Simulation summary

In2Sb2Te5Se, isolated sheet by DFT-PBEsol => mean nearest-neighbour distance 2.895 Å, thickness d from the bottommost to the topmost atom 6.988 Å, unit-cell parameter a 4.165 Å, lattice parameter b 7.385 Å, average distance from Se to its 3 nearest neighbors 2.888 Å, average distance from Te to its 3 nearest neighbors 2.945 Å
In3Ga9Te2SeS9 [P31m] by r²SCANh+D4 => calculated band gap 1.84 eV
In2Te5, isolated sheet by AM05 => EA 3.72 eV
NbSe2 [#194], isolated sheet, layer count 4 by optB88-vdW => electronic density of states near the Fermi level (within about 0.2 eV) 0.882 states/eV per atom
Cu3Au-type NaPb3(111), 14.0-Å-thick slab by DFT-r2SCAN => electron work function 3.65 eV
Ti2CSi(100) [#31], 6.0-Å-thick slab by DFT-PBE => mean nearest-neighbour distance 2.108 Å, film thickness (nucleus to nucleus) 4.722 Å, minimum nearest-neighbour distance 1.962 Å
GeBiTe2(11-20) [#166], 8.3-Å-thick slab by DFT-PBEsol => mean nearest-neighbour distance 2.823 Å, film thickness (nucleus to nucleus) 6.383 Å, minimum nearest-neighbour distance 2.722 Å
Hf2GaSi [Pmn21], (100) surface, 3.7 Å film by DFT-PBE => electron work function 4.02 eV
Al3PAsSb(010) [#8], 8.2-Å-thick slab by DFT-r2SCAN (remark: doubtful: it includes the strain energy of another functional's geometry) => surface energy per unit area 0.77 J/m²
Ta2O5(010) [#59], 13.1-Å-thick slab by DFT-PBE => ionization energy 5.60 eV
Zn2GeO4(110) [#122], 5.0-Å-thick slab by HSE06@PBE => EA 5.22 eV
TiIrSi2 [Pmn21], (100) surface, 5.9 Å film by DFT-r2SCAN (remark: doubtful: it includes the strain energy of another functional's geometry) => surface energy per unit area 1.50 J/m²